DFT results

1. amorphous InZnO_x (In/Zn = 2/1), In atom (bonded to 5 O; 3.84 Å from the defect) at an O vacancy (charge +2; the missing O was bonded to 3 In; nearest metals In at 2.3 Å, In at 2.7 Å, In at 2.8 Å, Zn at 2.9 Å and Zn at 3.0 Å): r²SCAN (remark: not checked against measurements; a learned potential made the glass; includes a lasting rearrangement of the glass; without the cell's charged background, about 0.2 eV higher per unit of positive charge; with the core hole its sign may differ) initial-state In 1s binding-energy shift (relative to its element's mean in the defect-free film) 0.24 eV, initial-state In 1s binding-energy shift (relative to the same atom without the defect) 0.27 eV
2. amorphous In-Zn oxide (In:Zn = 5:1), In atom (bonded to 6 O; 3.90 Å from the defect) at interstitial H (charge -1; as H on metal; nearest metals In at 1.7 Å, In at 2.5 Å, In at 3.1 Å, In at 3.3 Å and In at 3.4 Å): r²SCAN (remark: not checked against measurements; a learned potential made the glass; usually not the lowest form at this charge; includes a lasting rearrangement of the glass; without the cell's charged background, about 0.2 eV higher per unit of positive charge; with the core hole its sign may differ) initial-state In 1s binding-energy shift (relative to its element's mean in the defect-free film) -0.14 eV, initial-state In 1s binding-energy shift (relative to the same atom without the defect) -0.12 eV
3. In₂O₃ (amorphous), In atom (bonded to 5 O; 2.83 Å from the defect) at interstitial H (charge -1; as a hydroxyl; nearest metals In at 2.5 Å, In at 2.6 Å, In at 2.8 Å, In at 2.9 Å and In at 3.0 Å): r²SCAN (remark: not checked against measurements; a learned potential made the glass; it may ionize in a larger cell; metals trap two of the electrons, and in HSE06 such forms are almost never as stable as charge +1; includes a lasting rearrangement of the glass; without the cell's charged background, about 0.2 eV higher per unit of positive charge; with the core hole its sign may differ) initial-state In 1s binding-energy shift (relative to its element's mean in the defect-free film) 0.17 eV, initial-state In 1s binding-energy shift (relative to the same atom without the defect) 0.57 eV
4. amorphous InGaO_x (In/Ga = 1/2), In atom (with a share of the trapped electrons; neighbours O at 2.09, 2.12, 2.25 and 2.30 Å; nearest metal In at 2.82 Å; 2.74 Å from the defect) at interstitial H (charge -1; as a hydroxyl; nearest metals Ga at 2.5 Å, Ga at 2.6 Å, In at 2.7 Å, In at 3.2 Å and Ga at 3.2 Å): r²SCAN (remark: not checked against measurements; a learned potential made the glass; metals trap two of the electrons, and in HSE06 such forms are almost never as stable as charge +1; without the cell's charged background, about 0.2 eV higher per unit of positive charge; with the core hole its sign may differ) initial-state In 1s binding-energy shift (relative to its element's mean in the defect-free film) 0.07 eV, initial-state In 1s binding-energy shift (relative to the same atom without the defect) -0.20 eV
5. amorphous In-Ga oxide (In:Ga = 3:1), In atom (neighbours O at 2.10, 2.17, 2.17, 2.23 and 2.23 Å; H at 1.92 Å; nearest metal In at 3.15 Å; 1.92 Å from the defect) at an O vacancy holding one H (charge +1; as H on metal; the missing O was bonded to 3 In and 1 Ga; nearest metals In at 2.1 Å, Ga at 2.2 Å, In at 2.2 Å, In at 2.5 Å and In at 3.4 Å): r²SCAN (remark: not checked against measurements; a learned potential made the glass; without the cell's charged background, about 0.2 eV higher per unit of positive charge; with the core hole its sign may differ) initial-state In 1s binding-energy shift (relative to its element's mean in the defect-free film) 0.04 eV, initial-state In 1s binding-energy shift (relative to the same atom without the defect) 0.33 eV